Computed values

Formula	Space group	System	Method	Result
Sc₄HfCd	P4/mmm, No. 123	-	vdW-DF2	density of states within about 0.2 eV of the Fermi energy 1.637 states/eV per atom
SrCaI₄	P2/m, No. 10	+1% biaxial strain in the (100) plane	r²SCAN-L	calculated electronic band gap 3.92 eV
SrAg₂Sn₃	P6/mmm, No. 191	-	PBEsol+SOC	density of states within about 0.2 eV of the Fermi energy 0.408 states/eV per atom
ZrTa₂Nb₃	P4/mmm, No. 123	-	MS1	density of states within about 0.2 eV of the Fermi energy 1.464 states/eV per atom
MgHgZnSe3	P3m1	-	PET-MAD-S 1.6 (machine-learned potential)	C44 17.02 GPa; Poisson's ratio (Voigt–Reuss–Hill average) 0.333; polycrystalline longitudinal sound velocity 3.676 km s⁻¹; S-wave velocity of the polycrystalline material 1.838 km s⁻¹; Debye temperature ΘD from the average sound velocity 206.7 K
YZr₂Ni₂	I4/mmm, No. 139	-	r²SCAN+rVV10	formation energy from the elements -0.24 eV atom⁻¹
PbSnTe₂	R3m, No. 160	+1.2% uniaxial strain along [1-100]	WC	calculated minimum direct energy gap 0.990 eV
TiCo₂Al₂	I4/mmm, No. 139	at 6 GPa	LDA	density of states within about 0.2 eV of the Fermi energy 0.813 states/eV per atom; DOS spin polarization near EF -20.11 %; maximum spin magnetic moment on a single atom 1.230 Bohr magnetons
Mg₂AgInSe₄	I4̄2m, No. 121	at 3 GPa	GGA-PBEsol	min. optical phonon freq. at Γ (imag. as negative) 28.96 cm⁻¹
Pb₂SiGeC₂	P3m1, No. 156	-	r²SCAN	volumetric mass density 7.741 g/cc; average nearest-neighbor distance ⟨dNN⟩ 2.122 angstrom; lattice constant a 3.297 angstrom; lattice constant c 12.29 angstrom; mean Ge–neighbor distance (4 nearest neighbors) 2.916 angstrom; mean C–neighbor distance (4 nearest neighbors) 2.114 angstrom
Zr3IrZnNiAl3	P-6	-	GGA-PBEsol	density of states within about 0.2 eV of the Fermi energy 0.404 states/eV per atom; Hill-averaged shear modulus GH 63.68 GPa; Hill-averaged Young's modulus 166.5 GPa; C11 222.2 GPa; C12 79.31 GPa; C13 129.1 GPa
Ta₂AlCo₅	C222, No. 21	-1.2% uniaxial strain along [100]	GGA-PBEsol	magnetic moment 0.21 μ_B/atom